DFT results

Calculations on the oxidative addition RuCl2(CO)2(g) + H2O(g) → RuH(OH)Cl2(CO)2(g) with PW6B95-D3(BJ)//ωB97X-D3(BJ) (remark: the same calculation in ωB97M-V missed its lab check on transition metals' reaction enthalpies) yield a reaction enthalpy at 298 K of 103.2 kJ/mol. With PBEsol, we obtain for Mo diffusion along the [1-100] symmetric tilt boundary with a (11-24) boundary plane in hcp Ru (remark: the same calculation in r2SCAN missed its lab check) an energy of the substitutional Mo above the most stable state of Mo there of 0.00 eV, an energy of the pair of substitutional Mo and a vacancy on Ru sites above the most stable state of Mo there of 1.07 eV and an energy of the Mo interstitial or interstitialcy above the most stable state of Mo there of 1.34 eV. Calculations on an In atom (bonded to 6 O; 2.54 Å from the defect) at interstitial H (charge +1; as a hydroxyl; nearest metals In at 2.5 Å, In at 2.6 Å, In at 2.6 Å, In at 3.0 Å and In at 3.4 Å) in amorphous In2O3 with HSE06 on r2SCAN geometries (remark: such values missed their lab check, which had only other elements; a learned potential made the glass; the sign means little, as η is near 1) yield a quadrupole coupling C_Q of ¹¹⁵In of -64 MHz. With LAK on r2SCAN geometries, we obtain for a Zn atom (bonded to 4 O; 2.88 Å from the defect) at an O vacancy (charge +2; the missing O was bonded to 2 In and 2 Zn; nearest metals In at 2.2 Å, Zn at 2.3 Å, Zn at 2.5 Å, In at 2.7 Å and Zn at 2.9 Å) in amorphous In-Zn-O with In:Zn = 1:1 (remark: such values missed their lab check; a learned potential made the glass; includes a lasting rearrangement of the glass) a quadrupole coupling C_Q of ⁶⁷Zn of 21.3 MHz. With HSE06 on r2SCAN+rVV10 geometries, we obtain for a van der Waals homobilayer of CdBr2 (twist angle θ = 0°, AbC BcA stacking) (sites labeled bottom to top, uppercase for anions and lowercase for cations) (remark: not checked against measurements) a calculated band gap of 4.3 eV. With ωB97M-V/C-PCM//B3LYP-D4, we obtain for the aqueous cleavage of the Si-F bond of Si(OSiH3)3-F (a cluster model of fluorinated SiO2) by OH⁻ (plus 3 explicit H2O, etchant conc. 1 M, proceeding associatively) (remark: this method missed its lab check; rough, as its top isn't a saddle) a Gibbs energy barrier at 25 °C (largest rise from the reactants or any minimum reached first) of 39.3 kJ/mol and a log10 of the Eyring rate per bond in s⁻¹ (25 °C, 1 mol/L of etchant) of 5.9. With LDA, we obtain for polar orthorhombic (Pca21) HfO2 with Ti on 12.5% of the cation sites ((001) film at -2% biaxial strain, one quasi-random Hf28Ti4O64 cell, uniform polarization reversal through the tetragonal structure) (remark: not checked against measurements; the tetragonal structure is distorted) a switching barrier of 98.3 meV per formula unit, an energy of the reversed state relative to the start, with the dopants left in place of 1.8 meV per formula unit and a spontaneous polarization (half the charge switched along c) of 65.1 μC/cm². Calculations on the reaction Cu(hfac)(cod)(g) + 3/2 Al(CH3)2Cl(g) + 7/3 H2(g) → CuAl(s) + 1/2 AlCl3(g) + cod(g) + 7/3 C2H2(g) + 2 CO(g) + 4/3 CH3(g) + 6 HF(g) (cod: 1,5-cyclooctadiene, hfac: hexafluoroacetylacetonate) with ωB97M-V with measured sublimation enthalpies and rev-vdW-DF2's formation energy of the solid (remark: this method missed its lab check) yield a reaction enthalpy at 298 K of 6.16 eV.